HSE06 predicts that Be on C's site next to interstitial H in C (Fd-3m) (charge 0, spin 1/2, about Cs symmetry, nucleus: C with 3 C at 1.50 to 1.52 Å and 1 Be at 1.58 Å, 2.74 Å from the atom with the most spin, mean of 2 alike) (remark: probably depends on the cell's size) has a ¹³C hyperfine A-tensor eigenvalue closest to zero of 0.17 MHz, an A(¹³C) principal value (second largest in magnitude) of 0.43 MHz, a principal ¹³C hyperfine coupling constant of largest magnitude of 17.5 MHz and a core contribution to A_iso(¹³C) of -5.96 MHz.
HSE06 gives the magnesium–fluorine complex (Mg_{Si}–F_{i}) in 4H-SiC (4H polytype, charge 0, spin 1/2, on the quasi-cubic site of Si, about Cs symmetry, nucleus: C with 4 Si at 1.86 to 1.89 Å, 2.92 Å from the atom with the most spin, mean of 2 alike) a ¹³C hyperfine A-tensor eigenvalue closest to zero of 3.03 MHz, an A(¹³C) principal value (second largest in magnitude) of 3.28 MHz, a principal ¹³C hyperfine coupling constant of largest magnitude of 10.5 MHz and a core contribution to A_iso(¹³C) of -2.13 MHz.